{"compound": "amorphous In-Ga-Zn-O (In:Ga:Zn = 1:3:2)", "system": "Ga atom (bonded to 5 O; 3.84 Å from the defect) at an O vacancy (charge 0; the missing O was bonded to 1 Ga and 3 Zn; nearest metals Zn at 1.4 Å, Ga at 1.6 Å, Zn at 2.0 Å, Zn at 2.0 Å and Ga at 3.1 Å)", "method": "r2SCAN", "remark": "not checked against measurements; a learned potential made the glass; with the core hole its sign may differ", "Ga 1s binding energy shift in the initial-state approximation, relative to the Ga mean in the pristine film [eV]": -0.09, "initial-state chemical shift of the Ga 1s XPS binding energy from the same atom's defect-free value [eV]": -0.06}
{"compound": "In-Ga-O in the amorphous phase (In:Ga at. ratio 1:2)", "system": "Ga atom (bonded to 4 O; to 5 O without the defect; 3.72 Å from the defect) at an O vacancy (charge 0; the missing O was bonded to 2 In and 2 Ga; nearest metals Ga at 1.8 Å, In at 1.8 Å, Ga at 2.2 Å, In at 2.8 Å and Ga at 3.5 Å)", "method": "r2SCAN", "remark": "not checked against measurements; a learned potential made the glass; includes a lasting rearrangement of the glass; with the core hole its sign may differ", "Ga 1s binding energy shift in the initial-state approximation, relative to the Ga mean in the pristine film [eV]": 0.00, "initial-state chemical shift of the Ga 1s XPS binding energy from the same atom's defect-free value [eV]": 0.46}
{"compound": "amorphous In-Ga-Zn-O (In:Ga:Zn = 1:1:2)", "system": "Ga atom (bonded to 4 O; 2.56 Å from the defect) at interstitial H (charge -1; as a hydroxyl; nearest metals Zn at 2.3 Å, Zn at 2.4 Å, In at 2.5 Å, Ga at 2.6 Å and Ga at 2.8 Å)", "method": "r2SCAN", "remark": "not checked against measurements; a learned potential made the glass; it may ionize in a larger cell; metals trap two of the electrons, and in HSE06 such forms are almost never as stable as charge +1; without the cell's charged background, about 0.2 eV higher per unit of positive charge; with the core hole its sign may differ", "Ga 1s binding energy shift in the initial-state approximation, relative to the Ga mean in the pristine film [eV]": -0.05, "initial-state chemical shift of the Ga 1s XPS binding energy from the same atom's defect-free value [eV]": -0.36}
{"compound": "a-InGaZnO4 (low density, 5.24 g/cc)", "system": "Ga atom (bonded to 4 O; 3.53 Å from the defect) at an O vacancy holding one H (charge +1; as H on metal; the missing O was bonded to 2 In and 2 Zn; nearest metals In at 2.2 Å, Zn at 2.3 Å, Zn at 3.2 Å, In at 3.3 Å and Ga at 3.5 Å)", "method": "r2SCAN", "remark": "not checked against measurements; a learned potential made the glass; includes a lasting rearrangement of the glass; without the cell's charged background, about 0.2 eV higher per unit of positive charge; with the core hole its sign may differ", "Ga 1s binding energy shift in the initial-state approximation, relative to the Ga mean in the pristine film [eV]": 0.01, "initial-state chemical shift of the Ga 1s XPS binding energy from the same atom's defect-free value [eV]": 0.04}